DFT results

Task: estimate the ωB97M-V/SMD//B3LYP-D4 result for the third transition state in the aqueous cleavage of the Hf-N bond of Hf(OH)3-NHHf(OH)3 (a cluster model of the oxidised surface of a nitride of Hf) by H2O2 (keeping its O-O bond) (3 further explicit waters, etchant at 1 mol/L, a path on which the metal first binds the new group; at this point: H transfer).
Answer: WBI of the Hf–N bond to the leaving group 0.46, charge of the central Hf in Knizia's intrinsic atomic orbital scheme 1.66 e and IAO charge on the leaving N -1.00 e